First-principles data

the diplatinum silicide(101) surface in #139 (slab thickness = 9.8 Å) was studied in MACE-MPA-0 (machine-learned potential) (remark: doubtful), where its specific surface energy equals 1.39 J/m². the ε-elemental iron(0001) surface (slab thickness = 21.1 Å) was studied in MEAM (force field), where its specific surface energy equals 2.11 J/m². Measurements on Fe (δ, Im-3m) find a mean surface energy of 1.91 J/m² (at melting point, in argon, zero creep). Within GGA-PBEsol, the beta-antimony(III,V) oxide(100) surface (slab thickness = 8.7 Å) is found to have a specific surface energy of 1.19 J/m². Within PET-OMat-S (machine-learned potential), the Ge5C(100) surface in #44 (slab thickness = 3.8 Å) is found to have a specific surface energy of 0.67 J/m². Within revTPSS, the (11-20) surface of Al2PAs in R3m (9.9 Å film) (remark: doubtful: it includes the strain energy of another functional's geometry) is found to have a specific surface energy of 0.83 J/m². the Hf2Zr3C2N3(010) surface in #71 (slab thickness = 4.6 Å) was studied in GGA-PBE (remark: doubtful: it includes the strain energy of another functional's geometry), where its specific surface energy equals 1.67 J/m². Within GGA-PBEsol, the delta-tungsten mononitride(11-20) surface in #187 (slab thickness = 5.7 Å) is found to have a specific surface energy of 2.05 J/m². Within GGA-PBEsol, the intermetallic AgRu(11-20) surface in #187 (slab thickness = 6.7 Å) is found to have a specific surface energy of 1.62 J/m².